DFT results

| Formula | Space group | Theory | Magnetic moment [μB per atom] |
|---|---|---|---|
| KPdF3 | Pm-3m | HSE06 | 0.0 |